Q: What does rVV10 give for PbAt₂ in P6₃mc?
A: The elastic constant C13 is 12.98 GPa, the elastic constant C33 is 26.02 GPa, the elastic constant C44 is 8.14 GPa and the Poisson's ratio (Hill average) is 0.318.

Q: What does DFT (PBEsol) give for CrK₂FrO₄ in I4̄2m?
A: The elastic constant C13 is 26.12 GPa, the elastic constant C33 is 42.04 GPa, the elastic constant C44 is 9.95 GPa, the largest spin moment on one atom is 0.761 μB, the Poisson's ratio (Hill average) is 0.363 and the longitudinal speed of sound in a polycrystal is 3.375 km/s.

Q: What does DFT (PBEsol) give for CuAg₃ in P6̄m2?
A: The elastic constant C13 is 83.18 GPa, the elastic constant C33 is 200.0 GPa, the elastic constant C44 is 29.77 GPa, the Poisson's ratio (Hill average) is 0.364, the longitudinal speed of sound in a polycrystal is 4.128 km/s and the transverse speed of sound in a polycrystal is 1.910 km/s.

Task: estimate the DFT (PBEsol) result for AlCuFe in P4/nmm.
Answer: elastic constant C13 129.7 GPa, elastic constant C33 217.5 GPa, elastic constant C44 118.0 GPa, largest spin moment on one atom 1.947 μB and Poisson's ratio (Hill average) 0.297